Calculations on triclinic C20H20MnN6O10 [P-1] with r2SCAN+rVV10 shifted to the HSE06 gap yield a 589 nm refractive index for polarization 25° off the c-axis of 1.13, a n(589 nm) at 30° from the b axis of 1.55 and a refractive index at 589 nm in a direction 38° from the a axis of 1.76.